1. ZrO2 in the antipolar orthorhombic phase, space group Pbca (No. 61), in-plane cell vectors of the polar phase's (101) plane scaled by +2% biaxial strain, own orientation of lowest energy: r²SCAN+rVV10 (remark: not checked against measurements) total energy difference with respect to the Pca2_1 ferroelectric film -4.9 meV per formula unit
2. antipolar Pbca phase of HfO2 with Sr substituted on 6.25% of the cation sites and 3.12% of the O sites vacant for charge compensation, Hf30Sr2O62 SQS supercell, one configuration, matched to the polar phase's (001) plane at -2% biaxial strain, own lowest-energy orientation: DFT-PBEsol (remark: not checked against measurements) total energy difference with respect to the Pca2_1 ferroelectric film -55.2 meV per formula unit
3. polar orthorhombic (Pca21) Hf0.5Zr0.5O2 with Er on 6.25% of the cation sites and compensating vacancies on 1.56% of the O sites, clamped to the polar phase's (111) plane at -2% biaxial strain, in its own lowest orientation, one quasi-random Hf15Zr15Er2O63 cell: DFT-r2SCAN (remark: not checked against measurements) total energy difference with respect to the Pca2_1 ferroelectric film -0.6 meV per formula unit
4. tetragonal polymorph of Hf0.5Zr0.5O2 (P42/nmc) with cerium replacing 12.5% of the host cations, Hf14Zr14Ce4O64 SQS supercell, one configuration, matched to the polar phase's (111) plane at +2% biaxial strain, own lowest-energy orientation: DFT (LDA) (remark: the same calculation in r2SCAN+rVV10 missed its lab check; the tetragonal cell is distorted, and is tetragonal only on average) total energy difference with respect to the Pca2_1 ferroelectric film -2.1 meV per formula unit
5. charge-compensated Ca-doped tetragonal HfO2 (P42/nmc) with Ca on 6.25% of cation sites and vacancies on 3.12% of O sites, Hf30Ca2O62 SQS supercell, one configuration, matched to the polar phase's (111) plane at +2% biaxial strain, own lowest-energy orientation: DFT (LDA) (remark: the same calculation in r2SCAN+rVV10 missed its lab check; the tetragonal cell is distorted, and is tetragonal only on average) total energy difference with respect to the Pca2_1 ferroelectric film -24.1 meV per formula unit
6. HfO2 (polar orthorhombic, No. 29) doped with Y and Nb on 6.25% and 6.25% of the cation sites respectively, Hf28Y2Nb2O64 SQS supercell, one configuration, matched to the polar phase's (001) plane at -2% biaxial strain, own lowest-energy orientation: DFT-r2SCAN (remark: not checked against measurements) total energy difference with respect to the Pca2_1 ferroelectric film -21.5 meV per formula unit
7. antipolar Pbca-ZrO2 with 6.25% of the host cations replaced by cerium, Zr30Ce2O64 SQS supercell, one configuration, matched to the polar phase's (001) plane at +3% biaxial strain, own lowest-energy orientation: DFT (LDA) (remark: not checked against measurements) total energy difference with respect to the Pca2_1 ferroelectric film -21.2 meV per formula unit
8. antipolar Pbca phase of ZrO2 with uncompensated oxygen vacancies at 1.56% of the oxygen sites, constrained to polar-phase (111) (ε_biaxial = +2%), own most stable orientation, Zr32O63 per cell: DFT (LDA) (remark: not checked against measurements) total energy difference with respect to the Pca2_1 ferroelectric film -6.2 meV per formula unit
9. P21/c phase of Hf0.5Zr0.5O2, Hf16Zr16O64 SQS supercell, one configuration, matched to the polar phase's (011) plane at -2% biaxial strain, own lowest-energy orientation: DFT (LDA) (remark: not checked against measurements) total energy difference with respect to the Pca2_1 ferroelectric film -30.4 meV per formula unit
10. antipolar Pbca phase of HfO2 with Gd substituted on 6.25% of the cation sites and 1.56% of the O sites vacant for charge compensation, Hf30Gd2O63 SQS supercell, one configuration, matched to the polar phase's (111) plane at +3% biaxial strain, own lowest-energy orientation: r²SCAN+rVV10 (remark: not checked against measurements) total energy difference with respect to the Pca2_1 ferroelectric film -6.6 meV per formula unit
11. charge-compensated Gd-doped tetragonal HfO2 (P42/nmc) with Gd on 12.5% of cation sites and vacancies on 3.12% of O sites, Hf28Gd4O62 SQS supercell, one configuration, matched to the polar phase's (111) plane at 0% biaxial strain, own lowest-energy orientation: r²SCAN+rVV10 (remark: this method missed its lab check; the tetragonal cell is distorted, and is tetragonal only on average) total energy difference with respect to the Pca2_1 ferroelectric film -9.3 meV per formula unit
12. tin-doped ZrO2, monoclinic P21/c polymorph, 6.25% cation-site doping, Zr30Sn2O64 SQS supercell, one configuration, matched to the polar phase's (001) plane at 0% biaxial strain, own lowest-energy orientation: HSE06 on r²SCAN+rVV10 geometries (remark: not checked against measurements) total energy difference with respect to the Pca2_1 ferroelectric film -46.3 meV per formula unit
13. P21/c HfO2 with 12.5% of the cations replaced by Sc, charge-balanced by O vacancies at 3.12% site concentration, Hf28Sc4O62 SQS supercell, one configuration, matched to the polar phase's (001) plane at -2% biaxial strain, own lowest-energy orientation: DFT-r2SCAN (remark: not checked against measurements) total energy difference with respect to the Pca2_1 ferroelectric film -41.9 meV per formula unit
14. antipolar orthorhombic (Pbca) HfO2 with Sn on 6.25% of the cation sites, clamped to the polar phase's (001) plane at +2% biaxial strain, in its own lowest orientation, one quasi-random Hf30Sn2O64 cell: HSE06 on r²SCAN+rVV10 geometries (remark: not checked against measurements) total energy difference with respect to the Pca2_1 ferroelectric film -5.1 meV per formula unit
15. monoclinic (P21/c) ZrO2 with Ga on 6.25% of the cation sites and compensating vacancies on 1.56% of the O sites, clamped to the polar phase's (001) plane at +3% biaxial strain, in its own lowest orientation, one quasi-random Zr30Ga2O63 cell: r²SCAN+rVV10 (remark: not checked against measurements; the polar phase is strongly distorted) total energy difference with respect to the Pca2_1 ferroelectric film -84.6 meV per formula unit
16. antipolar Pbca phase of HfO2 with Sc substituted on 6.25% of the cation sites and 1.56% of the O sites vacant for charge compensation, Hf30Sc2O63 SQS supercell, one configuration, matched to the polar phase's (001) plane at -1% biaxial strain, own lowest-energy orientation: HSE06 on r²SCAN+rVV10 geometries (remark: not checked against measurements) total energy difference with respect to the Pca2_1 ferroelectric film -17.5 meV per formula unit